Computed values

RbAu<sub>3</sub>Si(11-20) (R3m, #160), 13.6 Å film / DFT (LDA) (remark: doubtful) / work function Φ: 3.76 eV
CrTaC2 (P4/mmm), (110) surface, 6.5 Å film / v2-sregTM / work function Φ: 4.03 eV